Calculated properties

a learned potential (on structures that it relaxed and DFT didn't) predicts that Ca2BaKSb2F (No. 63) (ion: Ca, by: vacancy, directions: 1) has a Ca vacancy migration barrier from a machine-learned potential of 0.31 eV.
the learned potential PET-MAD (on structures that it relaxed and DFT didn't) predicts that Y2Ca4Se7 (No. 2) (ion: Ca, by: vacancy) has a Ca vacancy migration barrier from a machine-learned potential of 1.29 eV and an activation energy for calcium migration in all three dimensions by the vacancy mechanism, from a machine-learned interatomic potential of 1.61 eV.